DFT results

formula & symmetry & system & functional & calculated HOMO-LUMO energy gap ΔE_HL [eV] \\
\hline
Hg7 Se2 Te5 & Cm & substitutional bismuth on the tellurium site (site 2 of 5), 6.67% Bi-doped & HSE06 & 0.000 \\